DFT results

rhombohedral Bi8Se9 (space group R-3m, No. 166), Se 3d core-level photoemission, reference: 2H-NbSe2, in space group 194 by r2SCAN => binding energy below the Fermi energy 54.11 eV, XPS binding energy shift 1.01 eV, initial-state CLS 0.90 eV, core-hole screening contribution to the binding energy shift 0.11 eV
V2GaC (space group P63/mmc), V 2p core level, reference: vanadium, in space group 229 by r2SCAN => binding energy below the Fermi energy 512.97 eV, XPS binding energy shift 0.87 eV, initial-state CLS 0.87 eV, core-hole screening contribution to the binding energy shift -0.01 eV